Computed values

| Formula | Symmetry | System | Theory | Remark | Result |
|---|---|---|---|---|---|
| HF2⁻-induced Si–Si cleavage of SiF3-SiH(SiH3)2 in water (cluster model for Si) | - | 3 additional explicit water molecules, 1 M etchant, associative mechanism | r2SCAN-D4/SMD//B3LYP-D4 | this method missed its lab check; the change with temperature is unreliable | log10 of the Eyring rate per bond in s⁻¹ (80 °C, 1 mol/L of etchant) 6.7 |
| diffusion of the pair of substitutional Zr and a vacancy on Al sites along the Σ5 (310)[001] symmetric tilt grain boundary in CsCl-type IrAl | - | - | DFT-PBEsol | not checked against measurements | segregation energy from the same defect in bulk IrAl (negative if bound) -2.10 eV |
| amorphous In-Ga oxide (In:Ga = 1:5) | - | Ga atom (bonded to 4 O and 1 H; to 4 O without the defect; 2.11 Å from the defect) at interstitial H (charge -1; as H on metal; nearest metals Ga at 1.6 Å, Ga at 2.1 Å, In at 2.9 Å, Ga at 3.0 Å and Ga at 3.0 Å) | DFT-r2SCAN | not checked against measurements; a learned potential made the glass; usually not the lowest form at this charge; without the cell's charged background, about 0.2 eV higher per unit of positive charge; with the core hole its sign may differ | initial-state Ga 1s binding-energy shift (relative to its element's mean in the defect-free film) -0.33 eV; initial-state Ga 1s binding-energy shift (relative to the same atom without the defect) -0.03 eV |
| wurtzite CdS (P6₃mc) in which Cl replaces 6.25% of the S atoms, a dopant density of 1.2×10²¹ cm⁻³ | - | ordered doping with neutral centers, lattice parameters constrained to undoped r2SCAN+rVV10 values, excluding spin-orbit coupling | DFT-r2SCAN | not checked against measurements | dopant scattering potential for electrons (rms matrix element times cell volume, between states 0.47 Å⁻¹ apart and 0.85 eV from the band edge) 62 eV Å³ |
| HfO2 | Pca21 | F on O's site next to Zr on Hf's site, charge 0, spin 1/2, on the O site with 3 Hf at a mean 2.10 Å, about C1 symmetry, nucleus: Hf with 7 O at 2.04 to 2.26 Å, 3.48 Å from the atom with the most spin | PBEsol on HSE06 geometries | hardly checked against measurements for such a metal; the electron may be partly the host's own; the isotropic part lacks core polarization | isotropic ¹⁷⁷Hf hyperfine coupling a 7.22 MHz; axial ¹⁷⁷Hf hyperfine coupling b (A∥ = a + 2b) -0.28 MHz |
| Co on the Si site at the (101) twin boundary in MnP-type NiSi | - | areal solute density 0.99 atoms/nm² | PBEsol + Landauer transport | the same calculation in r2SCAN missed its lab check on pure metals' clean boundaries; a lower structure may exist; what a magnetic solute adds depends strongly on the functional; may not be converged | specific resistance added to the clean boundary's 0.67 fΩ m²; specific resistance 2.28 fΩ m²; mean electron reflection probability 59.0 %; Landauer conductance per area 0.2589 ×10¹⁵ S/m² |
| rhombohedral perovskite LaAlO3 | - | Nb_Al defect | DD-RSH-CAM | - | highest stable charge 2 e; lowest stable charge -1 e |
| ZrSi2 | Cmcm, #63 | Re_Si defect, lowest-energy inequivalent site | DFT-r2SCAN | - | Bader charge of Re -0.82 e; magnetic moment of Re 0 μB; relaxation volume 4.3 Å³; shortest Re-Si distance 2.60 Å; shortest Re-Zr distance 2.74 Å |
| SiO2 on the polar faces of GaN | - | Si atom (bonded to 3 O at 1.58 to 1.60 Å and 1 H at 1.60 Å; bonded to the added H; 1.9 Å into the amorphous SiO2 from the interface at the Ga face (0001) of GaN) at an O vacancy with added H (charge +1; 0.9 Å into the amorphous SiO2 from the interface at the Ga face (0001) of GaN) in a stack | PBEsol ΔSCF on HSE06 geometries | atoms' shifts narrowly missed their lab check; one small model of the interface; the frozen core made Si's shifts 12% too large in test molecules | core-level Si 2p binding-energy shift (relative to the mean line inside the amorphous SiO2 without the defect) -0.04 eV; initial-state part of the Si 2p shift (relative to the mean line inside the amorphous SiO2 without the defect) 0.59 eV; final-state (screening) part of the Si 2p shift (relative to the mean line inside the amorphous SiO2 without the defect) -0.63 eV |
| an extra In atom in amorphous Ta39Al14N47 | - | relaxed from the largest voids, mean over sites | PBEsol on r2SCAN geometries | the same calculation in r2SCAN missed its lab check; a learned potential made the glass; other atoms move most in some hops; single hops understate the barrier to diffusion | barrier of the easiest single hop 1.90 eV; solution energy at the easiest hop's saddle (against bulk In) 4.33 eV |
| amorphous indium-gallium oxide (3:1 In:Ga) | - | O atom (bonded to 1 In and 2 Ga; 2.63 Å from the defect) at an O vacancy (charge +2; the missing O was bonded to 2 In and 1 Ga; nearest metals Ga at 2.3 Å, In at 2.5 Å, In at 2.5 Å, Ga at 2.6 Å and In at 2.9 Å) | DFT-r2SCAN | not checked against measurements; a learned potential made the glass; without the cell's charged background, about 0.2 eV higher per unit of positive charge; with the core hole its sign may differ | initial-state O 1s binding-energy shift (relative to its element's mean in the defect-free film) 0.64 eV; initial-state O 1s binding-energy shift (relative to the same atom without the defect) 0.29 eV |
| BiSbTe3 | P2/m | Cl on Te's site, an ordered alloy, on the 1e site with 2 Sb + 4 Bi neighbours at a mean 3.23 Å, with the pure elements as reservoirs | rev-vdW-DF2 with HSE06 band edges | an unsure finite-size correction; not checked against measurements | formation energy with Fermi level in mid gap -0.96 eV; most stable charge with Fermi level in mid gap 1 e |
| Ti2CN | I4_1/amd, #141 | diffusion of interstitial B | RPBE on rescaled r2SCAN geometries | not checked against measurements | migration barrier for diffusion within the (001) plane (without zero-point energy) 1.13 eV; migration barrier for diffusion within the (001) plane (with zero-point energy from r2SCAN) 1.11 eV |
| amorphous In-Ga oxide (In:Ga = 1:2) | - | O atom (neighbours Ga at 1.77 Å (which has 4 O), In at 2.13 Å (4 O), In at 2.14 Å (6 O); 2.95 Å from the defect) at an O vacancy (charge 0; the missing O was bonded to 3 Ga; nearest metals Ga at 1.5 Å, In at 2.2 Å, Ga at 2.8 Å, Ga at 2.9 Å and Ga at 3.4 Å) | HSE06 on r2SCAN geometries | such values missed their lab check; a learned potential made the glass | quadrupole coupling C_Q of ¹⁷O 4.61 MHz; field-gradient asymmetry η 0.69 |
| reaction SiH3CH3* → SiH2CH3* + H* on Si-terminated IrSi(011) (axes b < a < c) precovered with 8.9 CH3 per nm² | - | simulation cell of 1.57 nm² in the surface plane | harmonic transition-state theory on optB88-vdW//rev-vdW-DF2 | the same calculation in rev-vdW-DF2 missed its lab check on clean surfaces' barriers; the layer has a lower arrangement that the search missed; counts from the reactant's rearranged layer; the top may be too high, as its layer is in a higher form than the reactant's | log10 of the backward rate constant in s⁻¹ (300 °C, per site at unit coverages) -10.5; log10 of the reaction probability per collision from the gas (300 °C, if the layer doesn't block it) -20.8 |
| 4H-SiC | - | defect pair of substitutional Cl on the C site and substitutional vanadium on the Si site, 4H, q = +2, S = 1, kk configuration (quasi-cubic C and Si sites), C3v symmetry | PBEsol on HSE06 geometries | - | net spin on all the C atoms 0.18 electrons; net spin on all the Cl atoms 0.06 electrons; net spin on all the Si atoms 0.20 electrons; net spin on all the V atoms 1.56 electrons |
| an extra Ni atom in amorphous SiO2 of ordinary density, built by bond switching | - | charge +1, Fermi level at mid-gap, mean over cells' lowest sites | PBEsol on r2SCAN geometries | not checked against measurements; the glass is a bond-switching model | solution energy (against bulk Ni) 2.97 eV; solution energy (against a free Ni atom) -2.49 eV |
| interstitial H near the interface of Si2N2O on Si(001) | - | 0.1 Å into the amorphous Si2N2O from interface 2, bonded to 1 N at charge +1, bonded to 1 Si at charge -1 | DFT-HSE06 | one site in one model; shallow levels aren't counted; its depth differs with its charge | stable charge with the Fermi level at the VBM of Si 1 e; stable charge with the Fermi level at the CBM of Si -1 e |
| AlN | - | (C_N + Sc_Al) complex, in the q = +3 charge state | DFT-r2SCAN | such values missed their lab check; an unsure alignment | initial-state N 1s binding-energy shift from the perfect crystal (one atom 3.4 Å from the defect's centre, the lower in value of 2 sorts there) 1.17 eV; initial-state N 1s binding-energy shift from the perfect crystal (one atom 3.4 Å from the defect's centre, the higher in value of 2 sorts there) 1.66 eV; initial-state N 1s binding-energy shift from the perfect crystal (one atom 3.5 Å from the defect's centre) 1.09 eV; initial-state N 1s binding-energy shift from the perfect crystal (one atom 4.8 Å from the defect's centre) 2.04 eV |
| non-crystalline In–Ga–Zn oxide with [In]:[Ga]:[Zn] = 3:1:2 | - | O atom (bonded to 2 In, 1 Ga and 1 Zn; 2.82 Å from the defect) at interstitial H (charge -1; as a hydroxyl; nearest metals Ga at 2.3 Å, Zn at 2.5 Å, In at 2.6 Å, In at 2.8 Å and Zn at 2.8 Å) | DFT-r2SCAN | such values missed their lab check; a learned potential made the glass; it may ionize in a larger cell; metals trap two of the electrons, and in HSE06 such forms are almost never as stable as charge +1 | quadrupole coupling C_Q of ¹⁷O -1.16 MHz; field-gradient asymmetry η 0.40 |
| W2C | P-31m, #162 | vacancy-mediated migration of K, substituting for W, as a complex with a vacant W site | RPBE on r2SCAN geometries | the same calculation in r2SCAN missed its lab check | activation energy of diffusion at a fixed vacancy concentration 2.65 eV |
| reaction Ru(cod)(CO)3* → Ru(cod)(CO)2* + CO* on Ru(0001) precovered with 10.1 H per nm² | - | 1.59 nm² cell, cod: 1,5-cyclooctadiene | harmonic transition-state theory on r2SCAN+rVV10//rev-vdW-DF2 | the same calculation in rev-vdW-DF2 missed its lab check on clean surfaces' barriers; the search may have missed a lower arrangement of the layer; may be too fast, as any rise to the separated fragments isn't counted | log10 of the reaction probability per collision from the gas (300 °C, if the layer doesn't block it) 0.0 |
| H-passivated Si(110) (one H per top-layer Si) | - | one impact of a neutral 25 eV Ar atom, incident along the surface normal, on a trajectory passing 1.30 Å from the H atom 1.2 Å above the top and 1.31 Å from the Si atom at the top, substrate at 0 K | r2SCAN molecular dynamics | not checked against measurements; one trajectory, not a mean | number of the slab's bonds left broken (between the atoms that remain, after relaxing) 2; number of new bonds in the slab (between the atoms that remain, after relaxing) 5 |
| the reaction CO2* → CO* + O* on Si-terminated tetragonal MoSi2(112) precovered with 12.1 O per nm² | - | 1.24 nm² cell | harmonic transition-state theory on rev-vdW-DF2 | this method missed its lab check on clean surfaces' barriers; the surface itself rearranges; the layer rearranges into a higher form than its reference, and a lower one may exist; the layer has a lower arrangement that the search missed; the barrier may be too high, as the path starts above the reactants' lowest state; may include a further rebuilding of the surface | log10 of the forward rate constant in s⁻¹ (200 °C) 3.3; log10 of the forward rate constant in s⁻¹ (300 °C) 5.5; log10 of the forward rate constant in s⁻¹ (400 °C) 7.0 |
| MgO | Fm-3m | Ga on Mg's site next to Na on Mg's site, charge 0, atom: Ga with 6 O at 2.00 to 2.07 Å, part of the defect | r2SCAN ΔSCF | such values missed their lab check, which had only other elements | core-level Ga 2p binding-energy shift (relative to Ga on Mg's site at charge +1) -0.42 eV; initial-state part of the Ga 2p shift (relative to Ga on Mg's site at charge +1) -0.42 eV; final-state (screening) part of the Ga 2p shift (relative to Ga on Mg's site at charge +1) 0.00 eV |
| free monolayer of h-BN | - | one impact of a neutral 5 eV H atom, incident along the normal, on a line that passes 0.71 Å from B at the top and 0.73 Å from N at the top, slab at 0 K | r2SCAN molecular dynamics | not checked against measurements; one trajectory, not a mean | number of the slab's bonds left broken 0.00 |
| α-quartz SiO2 | - | (Al_Si + Zr_Si) complex, spin magnetic moments of 2 and 1 μB in charge states +1 and 0, respectively, metastable in charge state 0 | HISS | it has rearranged away from the named sites; the same atoms are lower as another defect; one vibration describes it poorly; such values missed their lab check | effective phonon energy (charge +1, along the +1/0 configuration coordinate) 32 meV; Huang Rhys factor (charge 0, from the geometry of charge +1) 73; effective phonon energy (charge 0, along the +1/0 configuration coordinate) 33 meV |
| bixbyite In2O3 | - | (Ti_In + V_In) complex, 6-fold O-coordinated In site (mean distance 2.18 Å) and 6-fold O-coordinated In site (mean distance 2.19 Å), total magnetic moment 2 μB for q = +2 and 1 μB for q = +1 | DFT-HSE06 | the same atoms are lower as another defect; from an extrapolated curve; such barriers missed their lab check, and real ones can be far lower | classical capture barrier from the configuration-coordinate curves (electron capture at charge +2) 0.21 eV; Marcus capture barrier (electron capture at charge +2) 0.29 eV |
| monoclinic Ga2O3 | - | (C_O + Ge_Ga) complex, defect charge 0, electron spin 1/2, Ga site with 4 Ga–O bonds averaging 1.84 Å and O site with 3 O–Ga bonds averaging 1.87 Å, symmetry approx. C1 | DFT-HSE06 | - | net spin on all the C atoms 0.81 electrons; net spin on all the Ga atoms 0.01 electrons; net spin on all the Ge atoms 0.02 electrons; net spin on all the O atoms 0.16 electrons |
| HCOO(ads) on N(CH3)2-precovered Mo(321) with a N(CH3)2 areal density of 3.6 × 10^14 cm⁻² | - | simulation cell of 1.11 nm² in the surface plane | optB88-vdW//rev-vdW-DF2 | the same calculation in rev-vdW-DF2 missed its lab check on clean surfaces | formation energy (against H2O(g), CH4(g) and H2(g)) -0.23 eV; change in adsorption energy from the clean surface (positive if weaker) 0.36 eV |
| the reaction Ni(iPr-amd)* → Ni(CH3CH(CH3)NC(CH3)NC(CH3)CH3)* + H* on Al-terminated Ni2Al3(10-11) | - | iPr-amd: N,N'-diisopropylacetamidinate | harmonic transition-state theory on optB88-vdW//rev-vdW-DF2 | the same calculation in rev-vdW-DF2 missed its lab check on barriers; the barrier may be too low, as DFT didn't follow the whole path | log10 of the forward rate constant in s⁻¹ (200 °C) -3.2; log10 of the forward rate constant in s⁻¹ (300 °C) -0.5; log10 of the forward rate constant in s⁻¹ (400 °C) 1.4; log10 of the backward rate constant in s⁻¹ (300 °C, per site at unit coverages) -3.9 |
| InGaZnO4 | P2/m | vacancy of In, with its cations ordered, on the In site with 6 O neighbours at a mean 2.19 Å, net spin 1 μB at charge 0 and 2 μB at charge -1, in a metastable form at charge 0 | HISS + one-dimensional multiphonon theory with HSE06 coupling | may be a broken-symmetry spin state; one charge is never the lowest (negative U); the carrier's state changes on the way, so the curve is extrapolated; from an extrapolated curve; such values missed their lab check badly, and real capture can be far faster | direct multiphonon capture cross-section at 300 K (electron capture at charge 0) 2.7e-19 cm² |